formula & symmetry & system & method & remark & result \\
\hline
amorphous ternary oxide containing indium and gallium in a mole ratio of 3 to 1 & - & Ga atom (bonded to 4 O; to 5 O without the defect; 3.62 Å from the defect) at an O vacancy (charge 0; the missing O was bonded to 4 In; nearest metals In at 1.8 Å, In at 2.2 Å, In at 2.3 Å, In at 2.4 Å and Ga at 3.6 Å) & r2SCAN meta-GGA & not checked against measurements; a learned potential made the glass; with the core hole its sign may differ & initial-state gallium 1s core-electron binding energy minus its mean value in the film without defects 0.38 eV; initial-state chemical shift of the Ga 1s XPS binding energy from the same atom's defect-free value 0.18 eV \\
gas-phase ion-pair formation e⁻ + SbH2(NHMe) → SbH(NHMe)⁺ + H⁻ + e⁻ & - & - & ωB97M-V//ωB97X-D3(BJ) & not checked against measurements & thermochemical threshold E$_{th}$(0 K) 8.89 eV \\
gas-phase dissociative ionization e⁻ + PbMe → Pb⁺ + CH3 + 2 e⁻ & - & - & CCSD(T)//ωB97X-D3(BJ) & not checked against measurements & thermochemical threshold E$_{th}$(0 K) 8.57 eV \\
Ru(CH$_2$CHCH$_2$)$_2$(ads) on Ru(0001) & - & - & RPBE//rev-vdW-DF2 & the same calculation in rev-vdW-DF2 missed its lab check & formation energy referenced to solid Ru and gas-phase CH$_4$ and H$_2$ 7.35 eV \\
amorphous Si$_3$N$_4$ with 4.3 NH$_2$ and 4.3 NH per 100 Å² of surface & - & reaction [C6H5S]* + MoO2Cl2 → Cl* + [C6H5S]MoO2Cl at a full inhibitor layer of benzenethiol (bound by PhSH + NH2* → C6H5S* + NH3; 3.4 per nm²), less one molecule per cell,, A = 1.16 nm², P = 10 Pa & transition-state theory on HSE06-D3(BJ)//r2SCAN+rVV10 & not checked against measurements; its edge-sharing tetrahedra may be unusually reactive; one patch of a glass that a learned potential made; the slab has a lower form; with estimated vibrations & common logarithm of the net per-site reaction rate in s⁻¹ at 250 °C, competition from other reactions ignored -9.9; common logarithm of the net per-site reaction rate in s⁻¹ at 400 °C, competition from other reactions ignored -7.7; common logarithm of the net per-site reaction rate in s⁻¹ at 550 °C, competition from other reactions ignored -6.3 \\
Mg-substituted polar orthorhombic HfO$_2$ with Mg on 3.12% of cation sites and 1.56% of the O sites vacant to compensate it & - & ε$_{xx}$ = ε$_{yy}$ = -2% referred to the polar phase's (111) plane, this phase's own lowest-energy orientation, one SQS realization, Hf$_{31}$MgO$_{63}$ & r2SCAN+rVV10 & - & effective coordination number (ECN) of Mg 5.6; mean bond length around Mg 2.081 Å; effective coordination number (ECN) of Hf 6.7; mean bond length around Hf 2.115 Å; effective coordination number (ECN) of O 3.4; mean bond length around O 2.113 Å \\
interstitial N at the coincidence interface of B20 CoSi(001) with Ru(0001) & - & 1 solute per 0.96 nm², 5:15 surface unit cell match, twist angle 11.6°, Ru strain 2.5% and -1.4% & DFT (PBEsol) & not checked against measurements; an idealized interface, with no sites tried inside the Ru; the interface was relaxed in a higher electronic state & lowest segregation energy relative to an interstitial site in bulk CoSi (negative = favored) -2.33 eV \\
Si-terminated fluorite NiSi2(111) / 7 atomic planes of N-terminated rock-salt TiN(111) / Si-terminated fluorite NiSi2(111) junction & - & bottom-to-top order, 7:12:7 commensurate interface supercell (surface cells per layer), max. strain 1.9%, layer-to-layer twist of close-packed rows 11°, then 11°, top and bottom electrodes aligned & r2SCAN meta-GGA & this method missed its lab check; an idealized interface & W$_{ad}$ between TiN and the overlying NiSi$_2$ 2.05 J/m² \\
otherwise H-covered Si(110) & - & band of the bend of H bonded to two Si (one mode per cell) at the reacting site after the step SiH3* → SiH* + H2(g) (at two bonded surface atoms (Ge-SiH3 and Ge-H)), 1.3 nm² cell & DFT (PBEsol) & not checked against measurements; the product may have lower forms & infrared intensity I$_⊥$ (per cell, field perpendicular to the surface plane) 2.1 km/mol \\
non-crystalline In–Ga–Zn oxide with [In]:[Ga]:[Zn] = 2:1:2 & - & Zn atom (bonded to 4 O at 1.95 to 1.99 Å), defect-free, melt-quenched sample 2 & r2SCAN with semicore states & such values missed their lab check; a learned potential made the glass & electric quadrupole interaction constant C_Q(⁶⁷Zn) 15.1 MHz \\
amorphous ternary oxide containing indium and zinc in a mole ratio of 5 to 1 & - & In atom (neighbours O at 2.01, 2.10, 2.18, 2.22 and 2.22 Å; nearest metal Zn at 2.99 Å; 5.12 Å from the defect) at an O vacancy (charge +1; the missing O was bonded to 3 In; nearest metals In at 2.3 Å, In at 2.4 Å, In at 2.8 Å, In at 3.0 Å and In at 3.2 Å) & LAK on r2SCAN geometries & a learned potential made the glass; it may ionize in a larger cell; this form is never the stable one in HSE06 & site-projected s spin magnetisation (PAW sphere) 0.003 electrons; p component of the local spin magnetization in the PAW sphere 0.001 electrons; d contribution to the atomic spin moment inside the PAW sphere 0.000 electrons \\
an isolated pair of neutral Na and Ti atoms & - & lowest electronic state found, classical scattering by the repulsive part of the potential, Na striking Ti at rest, by laboratory energy & scalar-relativistic r2SCAN & not checked against measurements & nuclear stopping cross-section ε$_n$ at an incident energy of 148 eV 187 eV Å²; nuclear stopping cross-section ε$_n$ at an incident energy of 444 eV 291 eV Å²; nuclear stopping cross-section ε$_n$ at an incident energy of 1480 eV 448 eV Å²; nuclear stopping cross-section ε$_n$ at an incident energy of 4441 eV 582 eV Å² \\
Al-substituted wurtzite ZnO (cation-site fraction 12.5%) with compensating cation vacancies (cation-site fraction 6.25%) & - & zero stress, one Zn$_{39}$Al$_6$O$_{48}$ special quasirandom structure (SQS), single-domain & DFT-LDA & not checked against measurements & e33 1.34 C/m²; e31 -0.67 C/m²; e15 -0.48 C/m²; substrate-clamped piezoelectric coefficient (e$_{31}$,f) -1.35 C/m² \\
reaction Rh(hfac)(CO)2* + O* → Rh(hfac)(CO)* + CO2* on Rh(111) & - & hfac: hexafluoroacetylacetonate & harmonic transition-state theory on r2SCAN+rVV10//rev-vdW-DF2 & the same calculation in rev-vdW-DF2 missed its lab check on barriers; the saddle is only one stage's, and another may be higher; DFT didn't follow the whole path; the slab's lower magnetic state isn't used & log10 k$_{fwd}$ (s⁻¹ per site, unit coverages) at 200 °C -2.6; log10 k$_{fwd}$ (s⁻¹ per site, unit coverages) at 300 °C 0.1; log10 k$_{fwd}$ (s⁻¹ per site, unit coverages) at 400 °C 2.0; log10 of the backward rate constant in site⁻¹ s⁻¹ at 300 °C and unit coverages 9.4 \\
In adsorbed on free-standing monolayer 1T-HfS$_2$ & - & - & dielectric-dependent range-separated hybrid r2SCAN & a shallow level, mostly set by the cell's size; depends on the cell's size; such values missed their lab check & (+/0) CTL above the VBM 2.36 eV; (+/0) CTL below the CBM 0.70 eV; defect level ε(+1/0) with respect to the vacuum level -5.14 eV \\
HfSi & Pnma & interstitial Hf & r2SCAN meta-GGA & not checked against measurements; its lowest form is Hf on Si's site plus Si interstitial & effective defect formation energy in the stoichiometric compound at 300 °C 8.04 eV; association energy for Hf on Si's site and Si interstitial (energy cost of separating the pair) 2.06 eV \\